DFT results

θ-Al2O3, Mg-for-Al substitution next to a Hf-for-Al substitution, charge +1, spin 1/2, on the Al site with 6 O at a mean 1.93 Å and the Al site with 6 O at a mean 1.93 Å, about C1 symmetry, nucleus: Al with 6 O at 1.87 to 1.96 Å, 1.96 Å from the atom with the most spin by HSE (remark: HSE06, which gave the structure, may spread the hole too far) -> ²⁷Al CQ 4.07 MHz, EFG asymmetry (Vxx − Vyy)/Vzz 0.31, integrated spin magnetization in the atom's Voronoi volume -0.007 electrons, integrated s spin density inside the atomic PAW sphere -0.002 electrons, atomic p spin population ρp (PAW sphere) -0.004 electrons, Nd↑ − Nd↓ in the atom's PAW sphere -0.002 electrons
wurtzite AlN, Os-for-Al substitution, charge -2, spin 3/2, about C3v symmetry, nucleus: Al with 4 N at 1.83 to 1.91 Å, 3.36 Å from the atom with the most spin, mean of 3 alike by r2SCAN on HSE06 geometries -> ²⁷Al CQ -4.59 MHz, integrated spin magnetization in the atom's Voronoi volume 0.012 electrons